r²SCAN shifted to the HSE06 gap predicts that CaCl2 (calcium chloride) (Pbca, no. 61) has a refractive index n along [100] at λ = 589 nm of 1.74, a refractive index along the b axis at 589 nm of 1.75 and a refractive index n_c at 589 nm of 1.75. As measured, CaCl2 (Pnnm) has a refractive index of 1.52 (at 589 nm, 298 K). As measured, CaCl2 (phase not stated) has a refractive index of 1.52 (orthorhombic).